DFT results

Crystal & Space group & System & Functional & Remark & Result \\
\hline
BI3* dissociation to BI2* + I* on B/Mo(110) with 23.2 B atoms/nm² & - & slab cell with a surface area of 1.12 nm² & harmonic transition-state theory on rev-vdW-DF2 & this method missed its lab check on clean surfaces' barriers; an adsorbed state may be short-lived & log10 of the forward rate constant in s⁻¹ (200 °C) 11.7; log10 of the forward rate constant in s⁻¹ (300 °C) 11.8; log10 of the forward rate constant in s⁻¹ (400 °C) 11.9 \\
Sc-substituted wurtzite AlN (41.7% cation-site substitution) & - & (0001)-oriented film at -2% epitaxial strain, biaxial, one Al28Sc20N48 special quasirandom structure, uniform switching through the hexagonal layered (h-BN-type) phase & LDA & the same calculation in r2SCAN+rVV10 missed its lab check; real films switch at far lower fields & intrinsic coercive field from the path's steepest slope (forward) 22.1 MV/cm; intrinsic coercive field from the path's steepest slope (backward) 22.3 MV/cm \\
gaseous InH(NMe3) & - & name: hydrido(trimethylamine)indium & ωB97M-V//ωB97X-D3(BJ) & not checked against measurements; the ion is at best metastable; a dipole-bound anion wouldn't show in this basis & adiabatic electron affinity (the anion is in loosely held pieces) -0.13 eV \\
am-Ga2O3 & - & O atom (bonded to 3 Ga; 2.33 Å from the defect) at an O vacancy (charge +2; the missing O was bonded to 3 Ga; nearest metals Ga at 2.4 Å, Ga at 2.5 Å, Ga at 2.6 Å, Ga at 3.5 Å and Ga at 3.5 Å) & r²SCAN & such values missed their lab check; a learned potential made the glass; includes a lasting rearrangement of the glass & quadrupole coupling C_Q of ¹⁷O 3.76 MHz; field-gradient asymmetry η 0.16 \\
Ru & P63/mmc & 1/3[2-1-10](0001) slip & LDA on r2SCAN geometries & not checked against measurements & unstable stacking fault energy (relaxed only along the normal) 1662 mJ/m² \\
the aqueous conversion of [Hf(C3H4O3)(OH)2(H2O)3] (pentagonal bipyramidal, singlet, ligand bound by 1 alcohol O and 1 carboxyl O) to [Hf(C3H5O3)(OH)3(H2O)2] (capped octahedral, singlet, ligand bound by 1 alcohol OH and 1 carboxyl O, protonated at coordinated alcohol O) & - & balanced by liquid water; ligand, in any protonation state: L-lactate & ωB97M-V/SMD//B3LYP-D4 with 12 explicit outer waters and a learned potential's vibrations & not checked against measurements; unsure by about 10 kJ/mol & standard Gibbs energy change at 25 °C 11.0 kJ/mol \\
HCl/CoSi(100) with mixed Co/Si termination & - & - & rev-vdW-DF2 & - & zero-point energy change on adsorption 0.04 eV; net Bader charge on the adsorbate 0.03 e; work function change on adsorption (one adsorbate per 1.17 nm²) -0.36 eV; highest harmonic wavenumber of the adsorbate 2687 cm-1 \\
gaseous GeF2(NH2) & - & name: amidodifluorogermanium & CCSD(T)//ωB97X-D3(BJ) & not checked against measurements & vertical ionization energy 9.50 eV; adiabatic ionization energy 8.41 eV; vertical electron affinity 2.06 eV; adiabatic electron affinity 2.83 eV; anion vertical detachment energy 3.66 eV \\